First-principles data

rhombohedral bismuth (space group R-3m), (11-20) surface, 4.6 Å film by PBE -> surface energy 0.23 J/m2 [experimental value: Bi (phase not stated): mean surface energy 0.5 J/m² (513 K)]
In4GaAs2Sb3 (space group R3m), (11-20) surface, 8.9 Å film by PBEsol -> calculated band gap 0.78 eV
In3Ga2Te3Se2 (space group C2/m) by PBEsol -> density of states within about 0.4 eV of the Fermi level 0.419 states/eV per atom
orthorhombic platinum silicide (space group Pnma), (100) surface, 11.3 Å film by LDA -> work function 5.24 eV [experimental value: PtSi (Pnma): work function 5.4 eV (approximate mid-value of reported values)]
Sc2InN3 (space group P-3m1), C substituting for N (next to 3 In and 3 Sc), 1 in 12 by r2SCAN -> calculated widest gap near the Fermi level 1.181 eV, calculated gap between filled and empty levels 0.000 eV
W2MoSi6 (space group C222) by MACE-MPA-0+D3(BJ) (machine-learned potential) -> shear modulus (Hill average) 201.9 GPa, Young's modulus (Hill average) 501.2 GPa, Poisson's ratio (Hill average) 0.241, longitudinal speed of sound in a polycrystal 8.156 km/s, transverse speed of sound in a polycrystal 4.763 km/s, elastic Debye temperature 667.1 K
bismuth(III) telluride (space group R-3m), free-standing 2D crystal, 1 layer by LDA -> electron affinity 4.65 eV [experimental value: Bi2Te3 (R-3m): electron affinity 5.2 eV]
ordered Mg0.5Zn0.5Se (space group P6_3mc) by HSE06 -> calculated widest gap near the Fermi level 2.617 eV, calculated gap between filled and empty levels 2.617 eV
AgCuAl2 (space group R3m), (11-20) surface, 8.6 Å film by SevenNet-0 (machine-learned potential) -> surface energy 0.90 J/m2
indium monotelluride (space group P6_3/mmc), free-standing 2D crystal, 2 layers by PBE+D3(BJ) -> mean distance to the nearest neighbour 2.825 Å, height between the outermost atoms 14.41 Å, mean spacing of the layers 8.802 Å
TiW4 (space group R-3m) by PBE -> formation energy -0.10 eV/atom
ordered Sn2.5Ge0.5C2 (space group R3m), (11-20) surface, 7.5 Å film by PBEsol -> ionization potential 4.58 eV
HfSSe (space group P3m1), neutral S vacancy, under +1% of biaxial strain in the (0001) plane, 27-atom cell by vdW-DF-cx -> calculated widest gap near the Fermi level 0.976 eV, calculated gap between filled and empty levels 0.000 eV
In2Al3As4Sb (space group R3m), neutral In vacancy (next to 3 As and 1 Sb), 30-atom cell, from the pure elements by MACE-MPA-0+D3(BJ) (machine-learned potential) -> formation energy 2.04 eV
dhcp cobalt, (0001) surface, 6.0 Å film by PBEsol -> density of states within about 0.2 eV of the Fermi level 1.146 states/eV per atom, spin polarisation near the Fermi level -74.46 %, largest spin moment on one atom 1.768 μB
Hf3TiS8 (space group P2/m), sheet, 2 layers by HSE06 -> calculated band gap 1.58 eV
merenskyite (palladium ditelluride), neutral O in an interstitial position, 27-atom cell by LAK -> density of states within about 0.4 eV of the Fermi level 0.402 states/eV per atom
WMo2Te6 (space group P3m1), Fe-on-Mo substitution (site 2 of 2), 1 in 8 by rev-vdW-DF2 -> lattice constant a 3.545 Å, lattice constant c 21.08 Å, mean distance from the doped site to its 6 nearest neighbours 2.655 Å, change in volume per atom -0.252 %
Li5CuCl6 (space group P3m1), neutral Li vacancy (site 3 of 5), 36-atom cell by PBE -> net spin moment of the cell 1 μB, largest spin moment on one atom 0.244 μB
α-tin, (311) surface, 10.0 Å film, hydrogen-capped by PBE -> distance between the film's outermost nuclei other than H 9.514 Å, shortest distance between two atoms other than H 2.850 Å
Ge2CO2 (space group I-4m2) by MACE-MPA-0+D3(BJ) (machine-learned potential) -> volume 12.4 Å³/atom
HfZrTi2O8 (space group Cmm2), P-on-O substitution (site 2 of 4), 12.5% P by PBE0 (remark: doubtful) -> calculated widest gap near the Fermi level 1.761 eV
GaAl5As6 (space group Pmm2), neutral As vacancy (site 2 of 4), 24-atom cell by PBEsol (remark: doubtful) -> net spin moment of the cell 0.224 μB, largest spin moment on one atom 0.020 μB
TiNb2Mo2N5 (space group P3m1), neutral Nb vacancy (site 2 of 2), 40-atom cell, from the pure elements by r2SCAN (remark: doubtful: it includes the strain energy of another functional's geometry) -> formation energy 1.94 eV
HfTaSi2 (space group R-3m) by PBE -> calculated band gap 0.00 eV
BaSrZrTiO6 (space group Pmmm) by rigid-ion Morse (force field) -> bulk modulus 172 GPa
ordered WGe0.5Si1.5 (space group P4mm), (110) surface, 9.2 Å film by rev-vdW-DF2 (remark: doubtful: it includes the strain energy of another functional's geometry) -> surface energy 2.37 J/m2
YCoC2 (space group Amm2), (010) surface, 11.3 Å film by r2SCAN (remark: doubtful: it includes the strain energy of another functional's geometry) -> surface energy 2.49 J/m2
δ-Al3Ni2, neutral Ni vacancy, 30-atom cell by PBE -> mean outward shift of the defect site's first shell of neighbours -0.006 Å, largest shift of a host atom 0.080 Å
GeBiScTe4, neutral Sc vacancy in a sheet, 28-atom cell by PBEsol (remark: doubtful: the cell, or its vacuum, may be too small for this result) -> ionization potential 5.40 eV
YCo3Ni2 (space group Cmmm) by revPBE -> magnetic moment 0.82 μB/atom
Mg3Ti2O7 (space group Cmc2_1), vanadium-on-Ti substitution, 25% V by r2SCAN -> lattice constant a 17.61 Å, lattice constant b 5.119 Å, lattice constant c 5.316 Å, mean distance from the doped site to its 6 nearest neighbours 1.935 Å, change in volume per atom -0.793 %